First-principles data

PBEsol gives TaHfN₂ in P3̄m1, #164 (remark: doubtful) an e-ph resistivity at 300 K (I ∥ ab) of 18.45 micro-ohm cm, a c-axis ρe-ph at 300 K of 40.91 micro-ohm cm, an electron-phonon coupling constant λ of 0.634 and a mean free path of electrons at 300 K of 5.417 nm. PBEsol predicts that TaNb₂C₃ in P3̄m1, #164 (with the lattice vectors of Hf₂TaC₃) has an e-ph resistivity at 300 K (I ∥ ab) of 31.24 micro-ohm cm, a c-axis ρe-ph at 300 K of 31.74 micro-ohm cm, an electron-phonon coupling constant λ of 1.037 and a mean free path of electrons at 300 K of 2.727 nm. PBEsol gives hexagonal close-packed Y (remark: doubtful) an e-ph resistivity at 300 K (I ∥ ab) of 69.80 micro-ohm cm and a c-axis ρe-ph at 300 K of 31.57 micro-ohm cm. In the lab, it shows a resistivity of 72.5 μΩ cm (single crystal, in the basal plane, 298 K) and a resistivity of 34.6 μΩ cm (hexagonal, single crystal, along c, 298 K). PBEsol predicts that ZrNb₂C₃ in P3̄m1, #164 (with the lattice vectors of Hf₂ZrC₃) has an e-ph resistivity at 300 K (I ∥ ab) of 36.38 micro-ohm cm, a c-axis ρe-ph at 300 K of 35.61 micro-ohm cm, an electron-phonon coupling constant λ of 0.803 and a mean free path of electrons at 300 K of 3.468 nm. r²SCAN gives ε-ZrH2 in I4/mmm an e-ph resistivity at 300 K (I ∥ ab) of 14.79 micro-ohm cm, a c-axis ρe-ph at 300 K of 14.53 micro-ohm cm, an electron-phonon coupling constant λ of 0.211 and a mean free path of electrons at 300 K of 14.46 nm. r²SCAN gives MoH₂ in I4/mmm, #139 (with the lattice vectors of TiH₂) an e-ph resistivity at 300 K (I ∥ ab) of 26.16 micro-ohm cm, a c-axis ρe-ph at 300 K of 30.45 micro-ohm cm, an electron-phonon coupling constant λ of 1.137 and a mean free path of electrons at 300 K of 2.326 nm. PBEsol gives NiRu in R-3m an e-ph resistivity at 300 K (I ∥ ab) of 10.22 micro-ohm cm, a c-axis ρe-ph at 300 K of 11.06 micro-ohm cm, an electron-phonon coupling constant λ of 0.477 and a mean free path of electrons at 300 K of 5.047 nm. r²SCAN predicts that D022 Al₃Nb in I4/mmm, #139 (remark: doubtful) has an e-ph resistivity at 300 K (I ∥ ab) of 22.47 micro-ohm cm, a c-axis ρe-ph at 300 K of 20.52 micro-ohm cm, an electron-phonon coupling constant λ of 0.067 and a mean free path of electrons at 300 K of 49.36 nm. r²SCAN gives rock-salt ZrC ((001)-plane biaxial strain: +0.75%) an e-ph resistivity at 300 K (I ∥ ab) of 19.42 micro-ohm cm, a c-axis ρe-ph at 300 K of 18.67 micro-ohm cm, an electron-phonon coupling constant λ of 0.201 and a mean free path of electrons at 300 K of 19.89 nm. Experiment gives unstrained ZrC (Fm-3m) a resistivity of 68 μΩ cm and a resistivity of 70 μΩ cm (298 K). PBEsol predicts that WGe in P6̄m2, #187 has an e-ph resistivity at 300 K (I ∥ ab) of 21.96 micro-ohm cm, a c-axis ρe-ph at 300 K of 7.239 micro-ohm cm, an electron-phonon coupling constant λ of 0.169 and a mean free path of electrons at 300 K of 18.53 nm. PBEsol gives Rh₂LaSi₂ in I4/mmm, #139 (with the lattice vectors of LaCu₂Si₂) an e-ph resistivity at 300 K (I ∥ ab) of 31.31 micro-ohm cm, a c-axis ρe-ph at 300 K of 20.29 micro-ohm cm, an electron-phonon coupling constant λ of 0.485 and a mean free path of electrons at 300 K of 6.371 nm. PBEsol predicts that VW₂N₃ in P6̄m2, #187 (with the lattice vectors of Nb₂VN₃) (remark: doubtful) has an e-ph resistivity at 300 K (I ∥ ab) of 24.51 micro-ohm cm. PBEsol gives Nb₂MoN₃ in P6̄m2, #187 an e-ph resistivity at 300 K (I ∥ ab) of 38.99 micro-ohm cm, a c-axis ρe-ph at 300 K of 55.86 micro-ohm cm, an electron-phonon coupling constant λ of 0.892 and a mean free path of electrons at 300 K of 4.196 nm. PBEsol gives V in Im-3m (+0.5% uniaxial strain along [001]) an e-ph resistivity at 300 K (I ∥ ab) of 23.87 micro-ohm cm, a c-axis ρe-ph at 300 K of 24.04 micro-ohm cm and a mean free path of electrons at 300 K of 1.614 nm. As measured, unstrained V (Im-3m) has a resistivity of 20 μΩ cm (293 K) and a resistivity of 19.9 μΩ cm (295 K, residual resistivity subtracted). PBEsol predicts that ordered TiTa₀.₅Nb₀.₅C₂ in P4/mmm, #123 (with the lattice vectors of Hf₂TaNbC₄) has an e-ph resistivity at 300 K (I ∥ ab) of 25.36 micro-ohm cm, a c-axis ρe-ph at 300 K of 41.96 micro-ohm cm, an electron-phonon coupling constant λ of 0.617 and a mean free path of electrons at 300 K of 4.389 nm. r²SCAN predicts that hcp Li in P6₃/mmc, #194 has an e-ph resistivity at 300 K (I ∥ ab) of 9.031 micro-ohm cm, a c-axis ρe-ph at 300 K of 9.219 micro-ohm cm, an electron-phonon coupling constant λ of 0.369 and a mean free path of electrons at 300 K of 11.60 nm. In experiments on Li (bcc, Im-3m), the resistivity is 8.6 μΩ cm and the resistivity is 8.55 μΩ cm (273 K). In experiments on Li (phase not stated), the electron–phonon coupling constant is 0.45 (point-contact (transport-like) lambda, free-electron model, point-contact spectroscopy). PBEsol predicts that Al₂Hf in I4/mmm, #139 has an e-ph resistivity at 300 K (I ∥ ab) of 15.06 micro-ohm cm, a c-axis ρe-ph at 300 K of 24.73 micro-ohm cm, an electron-phonon coupling constant λ of 0.424 and a mean free path of electrons at 300 K of 7.945 nm. PBEsol gives Zr₂TiN₃ in I4/mmm, #139 an e-ph resistivity at 300 K (I ∥ ab) of 23.86 micro-ohm cm, a c-axis ρe-ph at 300 K of 29.63 micro-ohm cm, an electron-phonon coupling constant λ of 1.008 and a mean free path of electrons at 300 K of 3.316 nm. PBEsol predicts that Al₅WTi₂ in P4/mmm, #123 has an e-ph resistivity at 300 K (I ∥ ab) of 27.95 micro-ohm cm, a c-axis ρe-ph at 300 K of 53.10 micro-ohm cm and a mean free path of electrons at 300 K of 5.731 nm. PBEsol predicts that face-centered tetragonal In has an e-ph resistivity at 300 K (I ∥ ab) of 7.558 micro-ohm cm, a c-axis ρe-ph at 300 K of 8.081 micro-ohm cm, an electron-phonon coupling constant λ of 0.926 and a mean free path of electrons at 300 K of 9.433 nm. As measured, In (I4/mmm) has a resistivity of 8.33 μΩ cm (in the basal plane, 298 K), a resistivity of 8 μΩ cm (tetragonal, single crystal, along c, 298 K) and an electron–phonon coupling constant of 0.81 (empirical value). r²SCAN predicts that hexagonal ReB₂ (+1% strain along [0001], no Poisson relaxation) has an e-ph resistivity at 300 K (I ∥ ab) of 13.32 micro-ohm cm, a c-axis ρe-ph at 300 K of 3.155 micro-ohm cm, an electron-phonon coupling constant λ of 0.238 and a mean free path of electrons at 300 K of 16.67 nm. r²SCAN gives hcp Mg (pressure: 2 GPa) an e-ph resistivity at 300 K (I ∥ ab) of 4.020 micro-ohm cm, a c-axis ρe-ph at 300 K of 3.569 micro-ohm cm, an electron-phonon coupling constant λ of 0.210 and a mean free path of electrons at 300 K of 29.22 nm. Experimentally, Mg (P63/mmc) at ambient pressure has an electron–phonon coupling constant of 0.35 (recommended thermodynamic lambda). Experimentally, Mg (hcp, P63/mmc) at ambient pressure has a resistivity of 4.53 μΩ cm (single crystal, in the basal plane) and a resistivity of 3.9 μΩ cm (along c, 293 K). r²SCAN predicts that Cu (+3% [111] uniaxial strain) has an e-ph resistivity at 300 K (I ∥ ab) of 1.751 micro-ohm cm, a c-axis ρe-ph at 300 K of 1.876 micro-ohm cm, an electron-phonon coupling constant λ of 0.131 and a mean free path of electrons at 300 K of 38.29 nm. As measured, unstrained Cu (Fm-3m) has an electron–phonon coupling constant of 0.08 (femtosecond pump-probe reflectivity). As measured, unstrained Cu (fcc, Fm-3m) has a resistivity of 1.7 μΩ cm (bulk) and a resistivity of 1.67 μΩ cm (293 K). PBEsol gives B11 TiAg in P4/nmm an e-ph resistivity at 300 K (I ∥ ab) of 8.811 micro-ohm cm, a c-axis ρe-ph at 300 K of 14.46 micro-ohm cm and a mean free path of electrons at 300 K of 19.79 nm.